TaSi5C6 (space group P3m1), N substituting for C (site 3 of 6), 1 in 24
functional: DFT (r2SCAN)
density of states within about 0.4 eV of the Fermi level: 0.166 states/eV per atom

Ag2Li4BiSb (space group P4/nmm, No. 129)
functional: r2SCAN+rVV10
remark: doubtful
density of states within about 0.4 eV of the Fermi level: 0.153 states/eV per atom

Hf3Zr2N5 (space group R-3m, No. 166)
functional: DFT (r2SCAN)
density of states within about 0.4 eV of the Fermi level: 0.304 states/eV per atom

C15 YIr2, Pd at the Ir position, substituted fraction x = 1/16
functional: DFT (PBEsol)
density of states within about 0.4 eV of the Fermi level: 0.694 states/eV per atom

Ru7Rh3 (space group P-6m2, No. 187)
functional: LAK
density of states within about 0.4 eV of the Fermi level: 0.961 states/eV per atom

TiMo3S8 (space group P-6m2), neutral Mo-on-S antisite (site 2 of 4), 36-atom cell
functional: DFT (LDA)
density of states within about 0.4 eV of the Fermi level: 0.198 states/eV per atom

WTiSi2 (space group P-6m2, No. 187), Ga at the Si position, x_Ga = 12.5%
functional: DFT (PBE)
density of states within about 0.4 eV of the Fermi level: 0.563 states/eV per atom

1T-TiS2, Ta at the Ti position, substituted fraction x = 1/9
functional: optB88-vdW
remark: doubtful
density of states within about 0.4 eV of the Fermi level: 0.259 states/eV per atom

C15 ScAl2 (space group Fd-3m, No. 227)
functional: DFT (r2SCAN)
remark: doubtful
density of states within about 0.4 eV of the Fermi level: 0.500 states/eV per atom

IrMoO5 (space group Amm2, No. 38), neutral Ir-site vacancy, 28-atom host supercell
functional: DFT (PBEsol)
density of states within about 0.4 eV of the Fermi level: 0.274 states/eV per atom

CaHfNi2C2 (space group P-4m2)
functional: DFT (r2SCAN)
density of states within about 0.4 eV of the Fermi level: 0.452 states/eV per atom

CuZnS2 (space group P3m1, No. 156), neutral Zn on the Cu site, biaxial ε∥ = +2% on (0001), 36 atoms/cell
functional: DFT (r2SCAN)
density of states within about 0.4 eV of the Fermi level: 0.462 states/eV per atom